First-principles data

Compound & Case & Functional & Remark & Change in transition-state energy from the clean surface, with both energies relative to the gas [eV] \\
\hline
W(CH3)6* dissociation to W(CH2)(CH3)5* + H* over H-precovered (7.2 nm⁻²), Si-terminated tetragonal WSi2(112) & slab area 1.24 × 10⁻¹⁴ cm² per cell & rev-vdW-DF2 & this method missed its lab check on clean surfaces' barriers; only an estimate, as no saddle converged; the clean surface's value is doubtful & 0.02 \\
the reaction RhH(CO)4* → Rh(CO)4* + H* on Rh(111) precovered with 7.9 CO per nm² & 1.01 nm² cell & RPBE//rev-vdW-DF2 & the clean surface was searched harder than the layer; only an estimate, as no saddle converged; the clean surface's value is doubtful & 2.08 \\
reaction chd* → cyclo[CH2CHCHCHCHCH]* + H* on Ir(111) precovered with 1.9 (EtCp) per nm² & 1.61 nm² cell, chd: 1,3-cyclohexadiene & RPBE//rev-vdW-DF2 & the clean surface's cell may differ in width & 0.54 \\
reaction Al(CH3)2Cl* → Al(CH3)Cl* + CH3* on Al-terminated γ-TiAl(110) precovered with 17.5 F per nm² & slab area 1.37 × 10⁻¹⁴ cm² per cell & r2SCAN+rVV10//rev-vdW-DF2 & the same calculation in rev-vdW-DF2 missed its lab check on clean surfaces' barriers; the layer has a lower arrangement that the search missed; the barrier may be too high, as the path starts above the reactants' lowest state; the surface itself rearranges; the search may have missed a lower arrangement of the layer; may include a further rebuilding of the surface; DFT didn't follow the whole path; the slab's lower magnetic state isn't used; it binds differently on the clean surface & 1.11 \\
the reaction Ni(CH2CHCH2)2* → Ni(CH2CHCH2)* + CH2CHCH2* on Al/Ni-terminated NiAl(110) precovered with 5.3 C2H5 per nm² & 0.94 nm² cell & RPBE//rev-vdW-DF2 & the layer has a lower arrangement that the search missed; the layer rearranges into a higher form than its reference, and a lower one may exist; it binds differently on the clean surface & 3.12 \\
reaction Mo((CH3)3CN)2(N(CH3)2)2* → Mo((CH3)3CN)(N(CH3)2)2* + (CH3)3CN* on Si-terminated tetragonal MoSi2(112) precovered with 19.4 Mo per nm² & slab area 1.65 × 10⁻¹⁴ cm² per cell & RPBE//rev-vdW-DF2 & the clean surface was searched harder than the layer; only an estimate, as no saddle converged; the clean surface's value is doubtful & -3.44 \\
SiH3CH3* → SiH2CH3* + H* on a CoSi(100) slab (Co/Si-terminated) with a preadsorbed Cp coverage of 1.9 nm⁻² & slab area 1.56 × 10⁻¹⁴ cm² per cell & optB88-vdW//rev-vdW-DF2 & the same calculation in rev-vdW-DF2 missed its lab check on clean surfaces' barriers; the clean surface's cell may differ in width & -0.08 \\
dissociation N2H4* → NH2NH* + H* on the Mo(110) surface precovered with 1.1 toluene molecules per nm² & slab area 1.75 × 10⁻¹⁴ cm² per cell & RPBE//rev-vdW-DF2 & the clean surface's cell may differ in width & 0.11 \\
dissociation of adsorbed SiHCl3 into adsorbed SiHCl2 and adsorbed Cl on the Si-terminated (011) surface of IrSi (b < a < c setting) precovered with 5.1 F per nm² & slab area 1.57 × 10⁻¹⁴ cm² per cell & rev-vdW-DF2 & this method missed its lab check on clean surfaces' barriers; the saddle has no imaginary mode on a rigid slab; the clean surface's value is doubtful; the saddle is mainly another motion than the bond's breaking; it binds differently on the clean surface & 0.82 \\
reaction Ru(tmm)(CO)3* → Ru(CO)3* + tmm* on Ru(10-15) precovered with 2.4 tmm per nm² & 1.69 nm² cell, tmm: trimethylenemethane & RPBE//rev-vdW-DF2 & the barrier may be far too high, as the path may not begin at the reactant's lowest pose; the clean surface's value is doubtful & 3.67 \\
reaction SiH3N(CH3)2* → SiH2N(CH3)2* + H* on Si-terminated MnP-type RhSi(011) (axes b < a < c) precovered with 3.8 CH2CHCH2 per nm² & slab area 1.58 × 10⁻¹⁴ cm² per cell & optB88-vdW//rev-vdW-DF2 & the same calculation in rev-vdW-DF2 missed its lab check on clean surfaces' barriers; the layer has a lower arrangement that the search missed; the layer rearranges into a higher form than its reference, and a lower one may exist & 0.84 \\
the reaction Cu(dmap)2* → Cu(dmap)* + dmap* on Al-terminated θ-CuAl2(001) precovered with 2.7 C2H5 per nm² & 1.83 nm² cell, dmap: 1-dimethylamino-2-propoxide & RPBE//rev-vdW-DF2 & the saddle has no imaginary mode on a rigid slab; the surface itself rearranges; the clean surface's value is doubtful & 1.04 \\